Simulation summary

## the reaction CoCl2* + SiCl3* → CoCl* + SiCl4* on Co/Si-terminated CoSi2(110)
harmonic transition-state theory on RPBE//rev-vdW-DF2 results
remark: the saddle is only one stage's, and another may be higher; a much lower path may exist; DFT didn't follow the whole path
log10 of the forward rate constant in s⁻¹ (200 °C, per site at unit coverages): -8.6
log10 of the forward rate constant in s⁻¹ (300 °C, per site at unit coverages): -4.8
log10 of the forward rate constant in s⁻¹ (400 °C, per site at unit coverages): -2.1
log10 of the backward rate constant in s⁻¹ (300 °C, per site at unit coverages): -7.6

## the reaction Ni(CH2CHCH2)2* → Ni(CH2CHCH2)(CH2CHCH)* + H* on Al/Ni-terminated NiAl(110) precovered with 22.4 Ni per nm², 0.94 nm² cell
harmonic transition-state theory on optB88-vdW//rev-vdW-DF2 results
remark: the same calculation in rev-vdW-DF2 missed its lab check on clean surfaces' barriers; the surface itself rearranges; the layer rearranges into a higher form than its reference, and a lower one may exist; an adsorbed state may be short-lived; may be too fast, as any rise to the separated fragments isn't counted
log10 of the forward rate constant in s⁻¹ (200 °C): 2.4
log10 of the forward rate constant in s⁻¹ (300 °C): 4.1
log10 of the forward rate constant in s⁻¹ (400 °C): 5.2

## the reaction Ni(CH2CHCH2)(Cp)* + O* → Ni(CH2CHCH2)* + cyclo[CH(O)CHCHCHCH]* on Ni(111)
harmonic transition-state theory on optB88-vdW//rev-vdW-DF2 results
remark: the same calculation in rev-vdW-DF2 missed its lab check on barriers; the path may rise further; a lower minimum lies just before the saddle; only an estimate, as no saddle converged
log10 of the forward rate constant in s⁻¹ (200 °C, per site at unit coverages): 8.7
log10 of the forward rate constant in s⁻¹ (300 °C, per site at unit coverages): 9.3
log10 of the forward rate constant in s⁻¹ (400 °C, per site at unit coverages): 9.7

## Al(N(CH₃)₂)(CH₃O)_ads → Al(CH₃O)_ads + N(CH₃)₂_ads on Al-terminated D023-ZrAl₃(110)
harmonic transition-state theory on r2SCAN+rVV10//rev-vdW-DF2 results
remark: the same calculation in rev-vdW-DF2 missed its lab check on barriers
log10 of the forward rate constant in s⁻¹ (200 °C): 3.1
log10 of the forward rate constant in s⁻¹ (300 °C): 4.9
log10 of the forward rate constant in s⁻¹ (400 °C): 6.2
log10 of the backward rate constant in s⁻¹ (300 °C, per site at unit coverages): 4.9

## reaction Sc(Me-amd)Cp2* + H* → ScCp2* + HMe-amd* on Al/Sc-terminated Al3Sc(111) precovered with 6.9 H per nm², 2.03 nm² cell, HMe-amd: N,N'-dimethylacetamidine, Me-amd: N,N'-dimethylacetamidinate
harmonic transition-state theory on RPBE//rev-vdW-DF2 results
remark: the layer rearranges into a higher form than its reference, and a lower one may exist; the search may have missed a lower arrangement of the layer; only an estimate, as no saddle converged; may be too fast, as any rise to the separated fragments isn't counted
log10 of the forward rate constant in s⁻¹ (200 °C, per site at unit coverages): -15.6
log10 of the forward rate constant in s⁻¹ (300 °C, per site at unit coverages): -10.9
log10 of the forward rate constant in s⁻¹ (400 °C, per site at unit coverages): -7.5

## SiH₃N(CH₃)₂* dissociation into SiH₂N(CH₃)₂* and H* on the Si-terminated (112) surface of tetragonal MoSi₂ with 8.1 preadsorbed Cl atoms per nm², 1.24 nm² cell
harmonic transition-state theory on rev-vdW-DF2 results
remark: this method missed its lab check on clean surfaces' barriers; the surface itself rearranges; the layer has a lower arrangement that the search missed; the saddle has no imaginary mode on a rigid slab; may include a further rebuilding of the surface; may be too fast, as any rise to the separated fragments isn't counted
log10 of the forward rate constant in s⁻¹ (200 °C): -4.7
log10 of the forward rate constant in s⁻¹ (300 °C): -1.9
log10 of the forward rate constant in s⁻¹ (400 °C): 0.1

## the reaction CH3CH(CH3)OH* → CH3CH(CH2)OH* + H* on Ru(0001) precovered with 1.3 PhEt per nm², 1.59 nm² cell, PhEt: ethylbenzene
harmonic transition-state theory on r2SCAN+rVV10//rev-vdW-DF2 results
remark: the same calculation in rev-vdW-DF2 missed its lab check on clean surfaces' barriers; may be too fast, as any rise to the separated fragments isn't counted
log10 of the forward rate constant in s⁻¹ (200 °C): 6.5
log10 of the forward rate constant in s⁻¹ (300 °C): 7.5
log10 of the forward rate constant in s⁻¹ (400 °C): 8.2

## O₃(ads) → O₂(ads) + O(ads) on Rh(211) at an O precoverage of 7.5 nm⁻², 1.07 nm² cell
harmonic transition-state theory on r2SCAN+rVV10//rev-vdW-DF2 results
remark: the same calculation in rev-vdW-DF2 missed its lab check on clean surfaces' barriers; a stray imaginary mode, so a lower structure may lie near; an adsorbed state may be short-lived; it may split as it lands; the layer rearranges into a higher form than its reference, and a lower one may exist; no saddle, as the path falls straight to the products; the slab's lower magnetic state isn't used
log10 of the forward rate constant in s⁻¹ (200 °C): 12.9
log10 of the forward rate constant in s⁻¹ (300 °C): 12.8
log10 of the forward rate constant in s⁻¹ (400 °C): 12.8

## MoOCl₄(ads) → MoOCl₃(ads) + Cl(ads) on Mo(321) at a Cl precoverage of 7.2 nm⁻², 1.11 nm² cell
harmonic transition-state theory on r2SCAN+rVV10//rev-vdW-DF2 results
remark: the same calculation in rev-vdW-DF2 missed its lab check on clean surfaces' barriers; an adsorbed state may be short-lived; it may split as it lands; the saddle has no imaginary mode on a rigid slab; the layer rearranges into a higher form than its reference, and a lower one may exist; may be too fast, as any rise to the separated fragments isn't counted
log10 of the forward rate constant in s⁻¹ (200 °C): 12.5
log10 of the forward rate constant in s⁻¹ (300 °C): 12.7
log10 of the forward rate constant in s⁻¹ (400 °C): 12.8

## MoOCl₄* → MoOCl₃* + Cl* step on Mo₃Si(110) with Si termination and 7.4 Cl per nm² preadsorbed, 1.35 nm² cell
harmonic transition-state theory on optB88-vdW//rev-vdW-DF2 results
remark: the same calculation in rev-vdW-DF2 missed its lab check on clean surfaces' barriers; the layer rearranges into a higher form than its reference, and a lower one may exist; only an estimate, as no saddle converged; may be too fast, as any rise to the separated fragments isn't counted
log10 of the forward rate constant in s⁻¹ (200 °C): -5.1
log10 of the forward rate constant in s⁻¹ (300 °C): -2.4
log10 of the forward rate constant in s⁻¹ (400 °C): -0.5

## reaction Al(C2H5)2(EtCp)* → Al(C2H5)(EtCp)* + C2H5* on Al-terminated Ni2Al3(10-11)
harmonic transition-state theory on optB88-vdW//rev-vdW-DF2 results
remark: the same calculation in rev-vdW-DF2 missed its lab check on barriers; an adsorbate's ring lies on the surface, and has nearly left its metal
log10 of the forward rate constant in s⁻¹ (200 °C): 4.5
log10 of the forward rate constant in s⁻¹ (300 °C): 5.8
log10 of the forward rate constant in s⁻¹ (400 °C): 6.7
log10 of the backward rate constant in s⁻¹ (300 °C, per site at unit coverages): 1.4

## decomposition of surface-bound CH to surface-bound carbon and hydrogen atoms on silicon/titanium-terminated Ti₅Si₃(0001)
harmonic transition-state theory on r2SCAN+rVV10//rev-vdW-DF2 results
remark: the same calculation in rev-vdW-DF2 missed its lab check on barriers; run without spin, with rev-vdW-DF2's change with spin added; the program warned about an electronic state
log10 of the forward rate constant in s⁻¹ (200 °C): 3.7
log10 of the forward rate constant in s⁻¹ (300 °C): 5.3
log10 of the forward rate constant in s⁻¹ (400 °C): 6.4

## reaction Cu(dmap)2* + H* → Cu(dmap)* + Hdmap* on Al-terminated θ-CuAl2(001), Hdmap: 1-dimethylamino-2-propanol, dmap: 1-dimethylamino-2-propoxide
harmonic transition-state theory on rev-vdW-DF2 results
remark: this method missed its lab check on barriers; a bond is so stretched that an adsorbate may be little more than its pieces
log10 of the forward rate constant in s⁻¹ (200 °C, per site at unit coverages): -0.3

## PFO* dissociation to PO* + F* at the (111) surface of platinum
harmonic transition-state theory on rev-vdW-DF2 results
remark: this method missed its lab check on barriers
log10 of the forward rate constant in s⁻¹ (200 °C): 1.9
log10 of the forward rate constant in s⁻¹ (300 °C): 3.9
log10 of the forward rate constant in s⁻¹ (400 °C): 5.3
log10 of the backward rate constant in s⁻¹ (300 °C, per site at unit coverages): 10.3

## reaction Ir(EtCp)(cod)* + H* → Ir(cod)* + EtCpH* on Ir(211), EtCpH: 1-ethylcyclopentadiene, cod: 1,5-cyclooctadiene
harmonic transition-state theory on rev-vdW-DF2 results
remark: this method missed its lab check on barriers; an adsorbate's ring lies on the surface, and has nearly left its metal; the saddle is only one stage's, and another may be higher; the barrier may be far too high, as the path may not begin at the reactant's lowest pose; DFT didn't follow the whole path
log10 of the forward rate constant in s⁻¹ (200 °C, per site at unit coverages): -2.1
log10 of the forward rate constant in s⁻¹ (300 °C, per site at unit coverages): 0.6
log10 of the forward rate constant in s⁻¹ (400 °C, per site at unit coverages): 2.6

## reaction Ni(CH2CHCH2)(Cp)* → Ni(CH2CHCH2)* + (Cp)* on Si-terminated NiSi2(111) precovered with 5.2 CH3 per nm², 1.15 nm² cell
harmonic transition-state theory on optB88-vdW//rev-vdW-DF2 results
remark: the same calculation in rev-vdW-DF2 missed its lab check on clean surfaces' barriers; DFT didn't follow the whole path; may be too fast, as any rise to the separated fragments isn't counted
log10 of the forward rate constant in s⁻¹ (200 °C): 7.3
log10 of the forward rate constant in s⁻¹ (300 °C): 8.5
log10 of the forward rate constant in s⁻¹ (400 °C): 9.3
log10 of the reaction probability per collision from the gas (300 °C, if the layer doesn't block it): -3.3

## reaction NiCp2* → Ni(Cp)* + (Cp)* on Ni/Si-terminated NiSi(111) precovered with 2.6 N(CH3)2 per nm², 1.54 nm² cell
harmonic transition-state theory on RPBE//rev-vdW-DF2 results
remark: only an estimate, as no saddle converged; may be too fast, as any rise to the separated fragments isn't counted; the reactant is unbound in this method, so this means little
log10 of the forward rate constant in s⁻¹ (200 °C): -3.1
log10 of the forward rate constant in s⁻¹ (300 °C): -0.3
log10 of the forward rate constant in s⁻¹ (400 °C): 1.7

## reaction AlH3(N(CH3)3)* → AlH3* + N(CH3)3* on Al-terminated RuAl(100) precovered with 2.5 (EtCp) per nm², 1.61 nm² cell
harmonic transition-state theory on optB88-vdW//rev-vdW-DF2 results
remark: the same calculation in rev-vdW-DF2 missed its lab check on clean surfaces' barriers; the layer rearranges into a higher form than its reference, and a lower one may exist; the barrier may be too high, as the path starts above the reactants' lowest state; the search may have missed a lower arrangement of the layer; only an estimate, as no saddle converged; may be too fast, as any rise to the separated fragments isn't counted
log10 of the forward rate constant in s⁻¹ (200 °C): 7.7
log10 of the forward rate constant in s⁻¹ (300 °C): 8.7
log10 of the forward rate constant in s⁻¹ (400 °C): 9.5

## the reaction AlI* → Al* + I* on Al/Co-terminated CoAl(110) precovered with 5.5 P per nm², 0.91 nm² cell
harmonic transition-state theory on rev-vdW-DF2 results
remark: this method missed its lab check on clean surfaces' barriers; the program warned about an electronic state
log10 of the forward rate constant in s⁻¹ (200 °C): 0.0
log10 of the forward rate constant in s⁻¹ (300 °C): 2.1
log10 of the forward rate constant in s⁻¹ (400 °C): 3.6

## the reaction Si3H8* → SiH3SiH2SiH2* + H* on Si-terminated C54-TiSi2(111) precovered with 5.9 I per nm², 1.36 nm² cell
harmonic transition-state theory on optB88-vdW//rev-vdW-DF2 results
remark: the same calculation in rev-vdW-DF2 missed its lab check on clean surfaces' barriers; it may split as it lands; the layer has a lower arrangement that the search missed; the layer rearranges into a higher form than its reference, and a lower one may exist
log10 of the forward rate constant in s⁻¹ (200 °C): 3.7
log10 of the forward rate constant in s⁻¹ (300 °C): 5.0
log10 of the forward rate constant in s⁻¹ (400 °C): 5.9

## CH₃C(CH₂)CH₂(ads) → CH₂CCH₂(ads) + CH₃(ads) on η2-phase CuAl(001), Al/Cu-terminated, Miller indices referred to axes b < c < a
harmonic transition-state theory on r2SCAN+rVV10//rev-vdW-DF2 results
remark: the same calculation in rev-vdW-DF2 missed its lab check on barriers
log10 of the forward rate constant in s⁻¹ (200 °C): -7.5
log10 of the forward rate constant in s⁻¹ (300 °C): -3.9
log10 of the forward rate constant in s⁻¹ (400 °C): -1.4
log10 of the backward rate constant in s⁻¹ (300 °C, per site at unit coverages): -4.4

## H transfer to the surface (Ta(CH₃)₃Cl₂* → Ta(CH₂)(CH₃)₂Cl₂* + H*) on the Si-terminated TaSi₂(10-12) slab with a preadsorbed Cl layer of 7.9 atoms nm⁻², 1.53 nm² cell
harmonic transition-state theory on RPBE//rev-vdW-DF2 results
remark: the surface itself rearranges; the layer rearranges into a lower form than its reference; counts from the reactant's rearranged layer; the top may be too high, as its layer is in a higher form than the reactant's; may include a further rebuilding of the surface; may be too fast, as any rise to the separated fragments isn't counted; the reactant is unbound in this method, so this means little
log10 of the forward rate constant in s⁻¹ (200 °C): -20.7
log10 of the forward rate constant in s⁻¹ (300 °C): -15.1
log10 of the forward rate constant in s⁻¹ (400 °C): -11.1

## bond-breaking step that turns adsorbed Hf(NH₃)I₂ into adsorbed Hf(NH₂)I₂ plus hydrogen adatom on Hf/N-terminated HfN(100)
harmonic transition-state theory on rev-vdW-DF2 results
remark: this method missed its lab check on barriers; the barrier may be too low, as DFT didn't follow the whole path
log10 of the forward rate constant in s⁻¹ (200 °C): 7.7
log10 of the forward rate constant in s⁻¹ (300 °C): 8.5
log10 of the forward rate constant in s⁻¹ (400 °C): 9.1
log10 of the backward rate constant in s⁻¹ (300 °C, per site at unit coverages): -3.1

## reaction SiCl₃OC(CH₃)(CHC(CH₃)(O))* → SiCl₂OC(CH₃)(CHC(CH₃)(O))* + Cl* at the Sc/Si-terminated ScSi(010) surface, with lattice constants c < a < b
harmonic transition-state theory on RPBE//rev-vdW-DF2 results
remark: a lower, chelated state may have been missed; it probably has a faster way to split
log10 of the forward rate constant in s⁻¹ (200 °C): 12.1
log10 of the forward rate constant in s⁻¹ (300 °C): 12.3
log10 of the forward rate constant in s⁻¹ (400 °C): 12.4